With r2SCAN+rVV10, we obtain for YGaI in R-3m, no. 166 an average volume per atom of 28.8 A^3/atom.